Simulation summary

compound  symmetry  case  theory  result
Al2FeIr2Ta  P-3m1  double counting: fixed, kelvin: 600, wavelength: 633  r²SCAN+DMFT at 600 K with a fixed double counting, paramagnetic, from the conductivity under 0.5 eV  DMFT plasma frequency from the optical conductivity below 0.5 eV 2.86 eV
MgCu2-type Ni2Sc  -  (110) slab, NSP calculation  r2SCAN meta-GGA  E_surf 2.12 J/m2
Ag2HgSSe3Sn  Cm  -  r²SCAN+rVV10  K0 41 GPa
NaNdO2  I41/amd  -  r2SCAN meta-GGA  shear elastic modulus 46 GPa; E-modulus 118 GPa